Computed values

At the CCSD(T)//ωB97X-D3(BJ) level, the gas-phase dissociation ZrCl2(OMe)2 → ZrCl2(OMe) + OCH3 (remark: not checked against measurements) shows a BDE at 0 K of 5.05 eV.